Mg4MnPt5 [P4/mmm] by r²SCAN + spin-orbit coupling => Mn orbital magnetic moment (spin quantization axis along c) 0.027 μB, orbital moment of Mn for a-axis magnetisation 0.015 μB
Co1 Si1 Y2 [#38] by r²SCAN + spin-orbit coupling => Si orbital magnetic moment (spin quantization axis along c) 0.001 μB, orbital moment of Si for a-axis magnetisation 0.003 μB
B1 Co1 Ir2 Sc1 [#123] by r²SCAN + spin-orbit coupling => Ir orbital magnetic moment (spin quantization axis along c) 0.007 μB, orbital moment of Sc for a-axis magnetisation -0.009 μB, orbital moment of Co for a-axis magnetisation 0.001 μB, orbital moment of Ir for a-axis magnetisation 0.016 μB
Ga8 Mn1 Y2 [#123] by r²SCAN + spin-orbit coupling => Mn orbital magnetic moment (spin quantization axis along c) 0.009 μB, orbital moment of Mn for a-axis magnetisation 0.013 μB
Li2 Mn1 S3 [#12] by r²SCAN + spin-orbit coupling => μ<sub>orb</sub> of Mn (spins ∥ b) 0.001 μB, orbital moment μ<sub>L</sub> of Mn for spins parallel to [0.15 0 1] 0.002 μB
Hf6MnSb2 [P-62m] by r²SCAN + spin-orbit coupling => Mn orbital magnetic moment (spin quantization axis along c) -0.044 μB
Al2 Fe1 Zr6 [#189] by r²SCAN + spin-orbit coupling => Fe orbital magnetic moment (spin quantization axis along [120]) 0.031 μB, Fe orbital magnetic moment (spin quantization axis along c) 0.034 μB
YMn6Ge6 [P6/mmm] by r²SCAN + spin-orbit coupling => Mn orbital magnetic moment (spin quantization axis along c) 0.022 μB, orbital moment of Mn for a-axis magnetisation 0.018 μB
CoIrSi [Pnma] by r²SCAN + spin-orbit coupling => Co orbital magnetic moment (spin quantization axis along c) 0.033 μB, Ir orbital magnetic moment (spin quantization axis along c) 0.003 μB, μ<sub>orb</sub> of Co (spins ∥ b) 0.051 μB
Fe1 I1 O3 Sr2 [#129] by r²SCAN + spin-orbit coupling => Fe orbital magnetic moment (spin quantization axis along c) 0.017 μB, Fe orbital magnetic moment (spin quantization axis along [110]) 0.018 μB
Cr1 Cs2 I6 Li1 [#164] by r²SCAN + spin-orbit coupling => orbital moment μ<sub>L</sub> of Cr for spins parallel to [−0.19 −0.39 1] 0.058 μB, orbital moment μ<sub>L</sub> of I for spins parallel to [−0.19 −0.39 1] 0.012 μB, orbital moment of I for a-axis magnetisation 0.011 μB
F6 Re1 Sr1 [#225] by r²SCAN + spin-orbit coupling => Re orbital magnetic moment (spin quantization axis along c) -0.194 μB, F orbital magnetic moment (spin quantization axis along c) 0.007 μB, Re orbital magnetic moment (spin quantization axis along [110]) -0.199 μB, F orbital magnetic moment (spin quantization axis along [110]) 0.007 μB
Pt6 Rh1 Ru1 [#12] by r²SCAN + spin-orbit coupling => μ<sub>orb</sub> of Ru (spins ∥ b) 0.105 μB, μ<sub>orb</sub> of Rh (spins ∥ b) 0.043 μB, orbital moment μ<sub>L</sub> of Ru for spins parallel to [0.15 0 1] 0.100 μB, orbital moment μ<sub>L</sub> of Rh for spins parallel to [0.15 0 1] 0.050 μB
Sn1 Ti1 Zr2 [#123] by r²SCAN + spin-orbit coupling => Ti orbital magnetic moment (spin quantization axis along c) -0.027 μB, orbital moment of Ti for a-axis magnetisation -0.032 μB
Fe1 Si1 Y1 [#189] by r²SCAN + spin-orbit coupling => Fe orbital magnetic moment (spin quantization axis along [120]) 0.061 μB, Fe orbital magnetic moment (spin quantization axis along c) 0.055 μB
Al1 Co2 Fe2 Ga1 V2 [#115] by r²SCAN + spin-orbit coupling => Fe orbital magnetic moment (spin quantization axis along c) 0.029 μB, Fe orbital magnetic moment (spin quantization axis along [1 −1 0]) 0.029 μB
LiMnO2 [Pmmn] by r²SCAN + spin-orbit coupling => orbital moment μ<sub>L</sub> of Mn for spins parallel to [0.09 1 0] -0.019 μB, Mn orbital magnetic moment (spin quantization axis along c) 0.000 μB
Ni1 Pd2 Pt6 [#12] by r²SCAN + spin-orbit coupling => orbital moment μ<sub>L</sub> of Ni for spins parallel to [0.02 0 1] 0.018 μB, orbital moment μ<sub>L</sub> of Pd for spins parallel to [0.02 0 1] 0.004 μB, μ<sub>orb</sub> of Ni (spins ∥ b) -0.003 μB, μ<sub>orb</sub> of Pd (spins ∥ b) -0.005 μB
As1 Fe1 Mn1 [#189] by r²SCAN + spin-orbit coupling => Mn orbital magnetic moment (spin quantization axis along c) 0.020 μB, Fe orbital magnetic moment (spin quantization axis along c) 0.063 μB, orbital moment of Mn for a-axis magnetisation 0.021 μB, orbital moment of Fe for a-axis magnetisation 0.068 μB
Al2 Cu1 Fe1 [#123] by r²SCAN + spin-orbit coupling => Fe orbital magnetic moment (spin quantization axis along c) 0.041 μB, orbital moment of Fe for a-axis magnetisation 0.044 μB
Fe1 Mo2 W1 [#65] by r²SCAN + spin-orbit coupling => orbital moment of Mo for a-axis magnetisation 0.006 μB, Fe orbital magnetic moment (spin quantization axis along c) 0.073 μB
Co1 Cu1 Y2 [#11] by r²SCAN + spin-orbit coupling => orbital moment μ<sub>L</sub> of Co for spins parallel to [1 0 0.35] 0.069 μB, orbital moment μ<sub>L</sub> of Cu for spins parallel to [1 0 0.35] 0.003 μB
Br6 Re1 Tl2 [#225] by r²SCAN + spin-orbit coupling => Re orbital magnetic moment (spin quantization axis along c) -0.052 μB, Br orbital magnetic moment (spin quantization axis along c) 0.010 μB, orbital moment of Re for a-axis magnetisation -0.050 μB, orbital moment of Br for a-axis magnetisation 0.009 μB
Co4 Ni1 Pt2 Rh2 [#12] by r²SCAN + spin-orbit coupling => μ<sub>orb</sub> of Rh (spins ∥ b) 0.055 μB, μ<sub>orb</sub> of Pt (spins ∥ b) 0.102 μB, orbital moment μ<sub>L</sub> of Ni for spins parallel to [−0.95 0 1] 0.039 μB, orbital moment μ<sub>L</sub> of Rh for spins parallel to [−0.95 0 1] 0.049 μB, orbital moment μ<sub>L</sub> of Pt for spins parallel to [−0.95 0 1] 0.102 μB
Mo1 O6 Si1 V2 [#1] by r²SCAN + spin-orbit coupling => orbital moment μ<sub>L</sub> of Mo for spins parallel to [1 −0.70 0.03] -0.048 μB, orbital moment μ<sub>L</sub> of Mo for spins parallel to [0.76 1 −0.41] -0.045 μB
C1 Co2 Cr1 In1 [#123] by r²SCAN + spin-orbit coupling => orbital moment of In for a-axis magnetisation -0.002 μB
Cl6 Cr1 Hg1 Sb1 [#149] by r²SCAN + spin-orbit coupling => orbital moment μ<sub>L</sub> of Cr for spins parallel to [1 0 0.70] -0.017 μB, orbital moment μ<sub>L</sub> of Cr for spins parallel to [1 0 −0.87] -0.017 μB
La2CrO2Se2 [P-1] by r²SCAN + spin-orbit coupling => orbital moment μ<sub>L</sub> of Cr for spins parallel to [1 0.46 −0.59] -0.021 μB, orbital moment μ<sub>L</sub> of Cr for spins parallel to [1 −0.37 0.77] -0.014 μB
TiCrPd6 [P4/mmm] by r²SCAN + spin-orbit coupling => Cr orbital magnetic moment (spin quantization axis along c) -0.011 μB, orbital moment of Cr for a-axis magnetisation -0.005 μB
Co5 Pt2 Rh1 [#107] by r²SCAN + spin-orbit coupling => Rh orbital magnetic moment (spin quantization axis along c) 0.032 μB, Pt orbital magnetic moment (spin quantization axis along c) 0.101 μB, orbital moment of Rh for a-axis magnetisation 0.055 μB, orbital moment of Pt for a-axis magnetisation 0.099 μB
H6 I2 Mn1 N2 [#12] by r²SCAN + spin-orbit coupling => orbital moment μ<sub>L</sub> of Mn for spins parallel to [1 0 0.10] 0.025 μB, μ<sub>orb</sub> of Mn (spins ∥ b) 0.011 μB
Fe2 Hf3 In3 [#189] by r²SCAN + spin-orbit coupling => Hf orbital magnetic moment (spin quantization axis along c) -0.039 μB, orbital moment of Hf for a-axis magnetisation -0.037 μB